First-principles data

Q: What does LAK on r2SCAN geometries give for an O atom (bonded to 1 In and 3 Zn; 2.88 Å from the defect) at an O vacancy holding one H (charge -1; as H on metal; the missing O was bonded to 1 Ga and 2 Zn; nearest metals Zn at 1.9 Å, Ga at 2.0 Å, Zn at 2.1 Å, Ga at 2.6 Å and Zn at 2.9 Å) in amorphous InGaZnO4 (remark: such values missed their lab check; a learned potential made the glass; metals trap two of the electrons, and in HSE06 such forms are almost never as stable as charge +1; includes a lasting rearrangement of the glass)?
A: The oxygen-17 quadrupolar coupling C_Q is -2.03 MHz.